crystal; space group; system; theory; remark; result
Au₂In₃Sn; R3m; -; r2SCAN+SOC; -; density of states within about 0.4 eV of the Fermi level 0.349 states/eV per atom
MgCNi3; Pm-3m; S substituting for C, 1 in 8; r2SCAN; -; density of states within about 0.4 eV of the Fermi level 0.566 states/eV per atom
A15 Nb₃Pb; Pm3̄n; -; PBEsol; -; density of states within about 0.4 eV of the Fermi level 1.148 states/eV per atom
TiNb₂MoSi₈; C222; point defect Ge(Si) (next to 1 Mo, 3 Nb, 9 Si and 1 Ti), 1-in-16 replacement; r2SCAN; -; density of states within about 0.4 eV of the Fermi level 0.344 states/eV per atom
CoAgCu; P3m1; point defect Mn(Co), x_Mn = 25%; PBEsol; not the ground state; "density of states within about 0.4 eV of the Fermi level 0.792 states/eV per atom; spin polarisation near the Fermi level -51.57 %; net spin moment of the cell 8.134 μB; largest spin moment on one atom 3.348 μB"
Ag3Co3Sn2; R-3m; -; PBE; -; "density of states within about 0.4 eV of the Fermi level 0.799 states/eV per atom; spin polarisation near the Fermi level -54.35 %; largest spin moment on one atom 1.667 μB"
Si₂CGe; P4̄m2; point defect Bi(Ge), x_Bi = 25%; PBEsol; -; density of states within about 0.4 eV of the Fermi level 0.257 states/eV per atom
Ba₂Ag₂PBi; P6̄m2; point defect Cs(Ba), x_Cs = 25%; LDA; -; density of states within about 0.4 eV of the Fermi level 0.212 states/eV per atom
Mn3Ge; P63/mmc; neutral Mn vacancy, 24-atom cell; SCAN; -; "density of states within about 0.4 eV of the Fermi level 0.670 states/eV per atom; spin polarisation near the Fermi level -2.40 %; net spin moment of the cell 33 μB; largest spin moment on one atom 2.874 μB"
Si₈C₇Ge; Pm; -; LAK; -; density of states within about 0.4 eV of the Fermi level 0.058 states/eV per atom
Cd₄Mg₂S₃Se₃; P3̄m1; point defect Ag(Cd) (next to 3 S and 3 Se), x_Ag = 25%; r2SCAN+D3(BJ); doubtful; density of states within about 0.4 eV of the Fermi level 0.297 states/eV per atom
NaSn2; C2/m; -; LDA; -; density of states within about 0.4 eV of the Fermi level 0.181 states/eV per atom
ordered Si₂Ge₀.₅Sn₀.₅C; P3m1; -; PBEsol; -; "density of states within about 0.4 eV of the Fermi level 0.152 states/eV per atom; energy of mixing from Si4Ge3Sn and Si4C3Sn in the P3m1 structure 103.2 meV/atom"
ZrAl3-type Pd₃Tl; I4/mmm; -; PBE; doubtful; density of states within about 0.4 eV of the Fermi level 0.450 states/eV per atom
MnAl₆; Cmcm; -; SCAN; -; density of states within about 0.4 eV of the Fermi level 0.299 states/eV per atom
Be₁₂Ti; C2/m; point defect V(Be)⁰ (12-fold site), simulation box of 26 atoms; PBE; -; density of states within about 0.4 eV of the Fermi level 0.225 states/eV per atom
W₂C; P3̄1m; point defect B(C) (site 2 of 2), 1-in-9 replacement; PBE; -; density of states within about 0.4 eV of the Fermi level 0.536 states/eV per atom
NbMoAl₁₀; R3̄; -; r2SCAN; -; density of states within about 0.4 eV of the Fermi level 0.205 states/eV per atom
ordered Sn₀.₁₂₅Si₀.₃₇₅Ge₀.₅; R3m; point defect Al(Sn), 1-in-4 replacement; PBE; -; density of states within about 0.4 eV of the Fermi level 0.079 states/eV per atom
PdNi; R-3m; -; PBEsol; -; "density of states within about 0.4 eV of the Fermi level 1.462 states/eV per atom; spin polarisation near the Fermi level -60.75 %; largest spin moment on one atom 0.810 μB"
Ru3Ga; P63/mmc; neutral Ga-on-Ru antisite, 24-atom cell; LDA (VWN); -; density of states within about 0.4 eV of the Fermi level 1.259 states/eV per atom
WTiMo₂Te₈; Cm; point defect Wᵢ⁰, simulation box of 24 atoms; rVV10; -; density of states within about 0.4 eV of the Fermi level 0.272 states/eV per atom
TaW₂Mo₂C₅; P3m1; -; PBEsol; -; "density of states within about 0.4 eV of the Fermi level 0.295 states/eV per atom; shear modulus (Hill average) 240.1 GPa; Young's modulus (Hill average) 592.5 GPa; elastic constant C11 639.1 GPa; elastic constant C12 240.7 GPa; elastic constant C13 175.8 GPa"
BaTi2As2O; P4/mmm; La substituting for Ba, 1 in 4; LAK; -; density of states within about 0.4 eV of the Fermi level 0.554 states/eV per atom
Hf3AlN; Cmcm; -; PBEsol; -; density of states within about 0.4 eV of the Fermi level 0.495 states/eV per atom
1T-PtSe₂; -; point defect Sb(Se), 1-in-18 replacement; PBE+D3(BJ); doubtful; density of states within about 0.4 eV of the Fermi level 0.264 states/eV per atom
TaMoS₄; P6̄m2; point defect V(Mo)⁰, +1% biaxial strain in the (0001) plane, 24-atom supercell; PBE+D3(BJ); doubtful; density of states within about 0.4 eV of the Fermi level 0.691 states/eV per atom
Zr3N2; R-3c; Sn substituting for Zr, 8.33% Sn; PBE; -; density of states within about 0.4 eV of the Fermi level 0.470 states/eV per atom
A15 Nb₃Au; -; -; PBE; -; "density of states within about 0.4 eV of the Fermi level 1.192 states/eV per atom; shear modulus (Hill average) 67.28 GPa; Young's modulus (Hill average) 179.9 GPa; elastic constant C11 345.5 GPa; elastic constant C12 103.4 GPa; elastic constant C44 44.42 GPa"
MnFePtNi₅; P4/mmm; point defect Li(Ni) (next to 4 Mn and 8 Ni), x_Li = 20%; PBE; -; "density of states within about 0.4 eV of the Fermi level 0.716 states/eV per atom; spin polarisation near the Fermi level -25.26 %; net spin moment of the cell 9.052 μB; largest spin moment on one atom 3.301 μB"
Hf₅NbC₆; P3̄m1; -; PBEsol; -; density of states within about 0.4 eV of the Fermi level 0.210 states/eV per atom
Si₃C; R3̄m; point defect P(Si) (next to 3 C), x_P = 16.7%; r2SCAN; -; density of states within about 0.4 eV of the Fermi level 0.178 states/eV per atom